1. RbCsAs2H2 in Cm, #8: SOGGA11-X calculated bandgap energy 2.49 eV
2. Cs2PuBrCl5 in Cm: HSE06 hybrid DFT calculated bandgap energy 2.82 eV
3. potassium magnesium copper sulfide (KMgCuS2) in P2/c, #13, +3% shear strain between [001] and [010]: MS-B86bl calculated bandgap energy 2.71 eV
4. lithium titanium fluoride (Li2TiF6) in P-31m, #162, +1.12% shear strain between [0001] and [1-100]: SCAN+rVV10 calculated bandgap energy 5.25 eV
5. intermetallic Zn3RhGa2 in Immm, #71: HSE06 hybrid DFT calculated bandgap energy 0.00 eV
6. B3AlP3As in Amm2, #38, at 1.5 GPa: HSE06 hybrid DFT calculated bandgap energy 0.45 eV
7. stannite HgCu2GeS4: HSE06 hybrid DFT calculated bandgap energy 1.19 eV [observed: HgCu2GeS4 (high-temperature orthorhombic, Pmn21): band gap = 1.6 eV]
8. potassium rhodium telluride (KRhTe2) in C2/m, #12: RS-DDH calculated bandgap energy 0.83 eV
9. Ge2SSe3 in Cm, -3.6% biaxial strain in the (001) plane: r²SCANh calculated bandgap energy 1.83 eV
10. Si7Sn in I-42m, #121: GLLB-SC calculated bandgap energy 0.81 eV
11. rhodium copper silicide (Rh2CuSi) in Fm-3m, #225: vdW-DF-cx calculated bandgap energy 0.00 eV
12. LaPtGa3 in Fmm2: DFT-LDA calculated bandgap energy 0.00 eV
13. strontium hafnium selenide (SrHfSe3) in P-1, #2: HSE06 hybrid DFT calculated bandgap energy 1.16 eV
14. LiBa4CuC2O10 in I-42m, +1.5% uniaxial strain along [100]: HSE06 hybrid DFT calculated bandgap energy 2.78 eV
15. B2 MnNi, +1.5% uniaxial strain along [111]: DFT-LDA calculated bandgap energy 0.00 eV [observed: unstrained MnNi (L1_0, P4/mmm): band gap = 0 eV (a metal, no gap)]
16. magnesium platinum palladium germanide (MgPtPdGe) in Pmmm, #47: r2SCAN meta-GGA calculated bandgap energy 0.00 eV